First-principles data

Crystal	Symmetry	System	Functional	Remark	Result
SnNbS2	P6_3/mmc	r2SCAN structure	LAK	-	Fermi velocity averaged over the Fermi surface 9.12 ×10⁵ m/s
the gas-phase ligand exchange CuI + SiH3N(CH3)2 → Cu(N(CH3)2) + SiH3I	-	-	collision-limit rate theory on PW6B95-D3(BJ)//ωB97X-D3(BJ)	not checked against measurements; no saddle was found, and the real rate may be far lower; the pair may be trapped as a complex	base-10 logarithm of an upper limit to the limiting high-pressure rate constant k_∞ in cm³ molecule⁻¹ s⁻¹ at 100 °C -32.1; base-10 logarithm of an upper limit to the limiting high-pressure rate constant k_∞ in cm³ molecule⁻¹ s⁻¹ at 200 °C -27.2; base-10 logarithm of an upper limit to the limiting high-pressure rate constant k_∞ in cm³ molecule⁻¹ s⁻¹ at 300 °C -24.0; base-10 logarithm of an upper limit to the limiting high-pressure rate constant k_∞ in cm³ molecule⁻¹ s⁻¹ at 400 °C -21.7